[DFT-r2SCAN] tetragonal ReOsSi3 [P-4c2], (100) facet: surface energy per unit area = 2.08 J/m²
[DFT-r2SCAN] rhombohedral Hg2Zr5N4 [R-3m], (0001) facet: surface energy per unit area = 0.78 J/m²
[r2SCAN+rVV10] triclinic Th4H3(NH2)N4 [P1], (001) facet: surface energy per unit area = 0.38 J/m²
[DFT-r2SCAN] CsLaRh4Ge4 [P4/nmm], (001) surface, another cut: surface energy per unit area = 0.48 J/m²
[DFT-r2SCAN] cubic BaF2 [Fm-3m], (331) surface: surface energy per unit area = 0.45 J/m²; vs observed: BaF2 (Fm-3m): surface energy = 0.28 J/m² (experimental)
[DFT-r2SCAN] tetragonal Ac2OsSiAs [P4/nmm], (001) facet: surface energy per unit area = 0.41 J/m²
[DFT-PBE] cubic YScAg2 [Fm-3m], (110) facet: surface energy per unit area = 1.02 J/m²
[r2SCAN+rVV10] rhombohedral KZrTe2 [R-3m], (10-14) facet: surface energy per unit area = 0.41 J/m²
[r2SCAN+rVV10] tetragonal CsPt2B2 [I4/mmm], (001) facet, same orientation, cut at a different position: surface energy per unit area = 0.80 J/m²
[DFT-PBE] cubic LiPt2Al [Fm-3m], (110) facet: surface energy per unit area = 1.28 J/m²
[DFT-r2SCAN] tetragonal AcPt2Si2 [P4/nmm], (111) facet: surface energy per unit area = 1.15 J/m²
[DFT-r2SCAN] chalcopyrite-type LiPN2, (001) facet (remark: may be polar): surface energy per unit area = 2.61 J/m²
[r2SCAN+rVV10] Y2CuO2Cl3 [P3m1], (10-10) surface: surface energy per unit area = 0.56 J/m²
[DFT-r2SCAN] cubic OsAl12 [Im-3], (111) facet: surface energy per unit area = 1.13 J/m²
[DFT-r2SCAN] tetragonal Ca5Si3 [I4/mcm], (001) facet: surface energy per unit area = 0.92 J/m²
[DFT-r2SCAN] tetragonal ScCu2 [I4/mmm], (103) facet: surface energy per unit area = 1.78 J/m²
[DFT-r2SCAN] Ti4Cd5N3 [R3m], (0001) surface, another cut: surface energy per unit area = 0.37 J/m²
[DFT-r2SCAN] orthorhombic IrPtGe [Pnma], (011) facet: surface energy per unit area = 1.75 J/m²
[DFT-r2SCAN] HgTiN2 [P63/mmc], (21-30) surface: surface energy per unit area = 0.82 J/m²
[r2SCAN+rVV10] marcasite-type RuSb2, (110) facet: surface energy per unit area = 1.52 J/m²
[r2SCAN+rVV10] tetragonal BaZr2TeSe3 [I4/mmm], (001) facet: surface energy per unit area = 0.33 J/m²
[r2SCAN+rVV10] rhombohedral LaBO3 [R-3c], (10-14) facet: surface energy per unit area = 0.80 J/m²
[r2SCAN+rVV10] CaPt2Ge2 [P4/nmm], (101) surface: surface energy per unit area = 1.16 J/m²
[DFT-r2SCAN] orthorhombic BaRh2B2 [Fddd], (111) facet: surface energy per unit area = 0.85 J/m²
[DFT-r2SCAN] triclinic MgMoO3 [P-1], (110) facet: surface energy per unit area = 1.40 J/m²
[r2SCAN+rVV10] wurtzite LaN, (11-20) facet: surface energy per unit area = 0.98 J/m²
[DFT-PBE] cubic YRu2 [Fd-3m], (111) facet: surface energy per unit area = 1.85 J/m²
[rev-vdW-DF2] monoclinic BaTeI [C2/m], (100) facet: surface energy per unit area = 0.21 J/m²
[DFT-r2SCAN] LaSi2P2N7 [Pmn21], (211) surface (remark: may be polar): surface energy per unit area = 1.92 J/m²
[r2SCAN+rVV10] triclinic Cs2SnO2 [P-1], (1-10) facet: surface energy per unit area = 0.31 J/m²
[DFT-PBE] potarite (PdHg), (111) facet: surface energy per unit area = 0.84 J/m²
[DFT-r2SCAN] B2 ScCu [Pm-3m], (100) facet: surface energy per unit area = 1.73 J/m²